{"formula": "ordered K₀.₅Na₀.₅ZnF₃", "sg": "Fm-3m, cubic", "xc": "PBE", "bulk modulus K [GPa]": 72}
{"formula": "Fe2Co2Ni", "sg": "Imm2", "xc": "EAM (force field)", "bulk modulus K [GPa]": 150}
{"formula": "Ti₅NbN₆", "sg": "P-3m1, trigonal", "xc": "PET-OMat-S (machine-learned potential)", "bulk modulus K [GPa]": 276}
{"formula": "ordered Mg₀.₂Zn₀.₈O", "sg": "R3m, rhombohedral", "xc": "PBEsol+D3(BJ)", "bulk modulus K [GPa]": 142}
{"formula": "Li3Ga2AlO6", "sg": "C2/m", "xc": "PBEsol", "bulk modulus K [GPa]": 138}
{"formula": "TbYNi₄", "sg": "F-43m, cubic", "xc": "PET-OMat-S (machine-learned potential)", "bulk modulus K [GPa]": 117}
{"formula": "ordered Sc₀.₅In₀.₅N", "sg": "Pmmn, orthorhombic", "xc": "SevenNet-0 (machine-learned potential)", "bulk modulus K [GPa]": 165}
{"formula": "YOI", "sg": "P4/nmm, tetragonal", "xc": "MACE-MPA-0+D3(BJ) (machine-learned potential)", "bulk modulus K [GPa]": 31}
{"formula": "Ga₂CS", "sg": "R3m, rhombohedral", "xc": "PET-OMAD-S (machine-learned potential)", "bulk modulus K [GPa]": 91}
{"formula": "PdNi₃", "sg": "Pmmm, orthorhombic", "xc": "MACE-MPA-0 (machine-learned potential)", "bulk modulus K [GPa]": 189}
{"formula": "antiperovskite Ca3PbO", "sg": "Pm-3m", "xc": "PBE", "bulk modulus K [GPa]": 52}
{"formula": "LuAlGa₂O₆", "sg": "Cm, monoclinic", "xc": "MACE-MPA-0+D3(BJ) (machine-learned potential)", "bulk modulus K [GPa]": 140}
{"formula": "ordered Sn₀.₂₅Si₀.₅Ge₀.₂₅O₂", "sg": "C2, monoclinic", "xc": "PBEsol", "bulk modulus K [GPa]": 14}
{"formula": "K₄AgAuBi₂", "sg": "C2/m, monoclinic", "xc": "MACE-MPA-0 (machine-learned potential)", "bulk modulus K [GPa]": 18}
{"formula": "Cd₃Sb₂P₄", "sg": "P-43m, cubic", "xc": "PBE", "bulk modulus K [GPa]": 50}
{"formula": "InAl3O6", "sg": "R3", "xc": "PBE", "bulk modulus K [GPa]": 200}